Computed values

| crystal | symmetry | case | theory | M_tot per cell [μB] | maximum local spin moment [μB] |
|---|---|---|---|---|---|
| CaSiN2 | I-42d | neutral Si vacancy, 64-atom cell | r²SCAN+D4 | 4 | 0.586 |